DFT results

GaAlPBi in Pmm2 / PET-OMat-S (machine-learned potential) / average volume per atom: 26.6 Å³ per atom
CdI2, nanosheet / MACE-MPA-0 (machine-learned potential) / formation energy from the elements: -0.76 eV/atom
Zr2SnSiO8 in Pmmm / PBE0@PBE / computed energy gap: 4.30 eV
Ag5Cl3I2 in Immm, biaxial ε∥ = +2%, (001) plane / GFN1-xTB (tight binding) / me*: 0.55 mₑ